First-principles data

When PtNaF$_5$ (C2/c, No. 15) is calculated with r²SCAN shifted to the HSE06 gap, the computed absorption onset energy minus bandgap is 0.75 eV, the direct-transition absorption onset at α = 10 × 10⁴ cm⁻¹ is 3.62 eV, the absorption coefficient at 589 nm from direct transitions is 0.00 per μm and the photovoltaic efficiency limit of a 0.5 μm film from direct optical transitions is 4.1 %. When ErNiB4 (I4/mmm) is calculated with r2SCAN, the B–B nearest-neighbor distance is 1.67 Å, the minimum Ni–B interatomic distance is 2.06 Å and the minimum Er–B interatomic distance is 2.74 Å. When YB (R$\bar{3}$m, No. 166) is calculated with r²SCAN+rVV10, the number of electrons in occupied 4d states per Y atom is 2.0, the barycentre of the filled part of the Y 4d band referenced to the Fermi energy is -1.73 eV, the number of electrons in occupied 2p states per B atom is 2.4 and the barycentre of the filled part of the B 2p band referenced to the Fermi energy is -3.30 eV. When RbCaZnBr5 (C2/c) is calculated with HSE06, the computed band-gap energy is 5.10 eV.